Computed values

## Ho<sub>2</sub>O<sub>6</sub>Rb<sub>3</sub>Tb (C2/m)
r²SCAN results
remark: 4f levels left out
calculated least direct gap: 4.18 eV

## BaO<sub>4</sub>ScY (Pnma)
r²SCAN results
mean electron effective mass: 1.40 electron masses

## AgSSeY (Cmm2)
r²SCAN results
mean Bader basin volume (Ag): 20.6 Å³
mean Bader basin volume (Y): 14.7 Å³
mean Bader basin volume (Se): 30.1 Å³
mean Bader basin volume (S): 27.3 Å³

## Ni<sub>2</sub>O<sub>6</sub>PaTl<sub>3</sub> (C2/m)
r²SCAN+U results
calculated band gap: 0.98 eV